DFT results

Formula; Symmetry; Case; Functional; Remark; Substitution energy [eV]
H₆Na₄Ru; R-3c, rhombohedral; point defect Ir(Ru), 1 out of 4; BLYP; doubtful: it includes the strain energy of another functional's geometry; 0.3
Ni₉Sc₂V; P4/mmm, tetragonal; point defect W(V), 1 out of 4; DFT-r2SCAN; -; 0.5
δ-Al₃Pd₂; -; point defect Co(Pd), 1 out of 18; DFT-r2SCAN; -; 1.0
AuAgS4; P2/c; P substituting for S (site 1 of 2), 1 in 16; DFT (LDA); doubtful: it includes the strain energy of another functional's geometry; 0.7
γ-N₃Nb₄; -; point defect Sc(Nb) (4-fold site), 1 out of 20; DFT-PBEsol; -; -0.7
anatase TiO2; I41/amd; Pt substituting for Ti, 1 in 10; optB88-vdW; doubtful: it includes the strain energy of another functional's geometry; 9.0
Hf4S4SeTe3; P3m1; La substituting for Hf (next to 3 S and 3 Se), 1 in 12; r²SCAN+D3(BJ); -; -0.3
Pd₅Ti₃; P4/mmm, tetragonal; point defect Sn(Pd) (next to 2 Pd and 8 Ti), 1 out of 20; DFT-r2SCAN; -; 0.3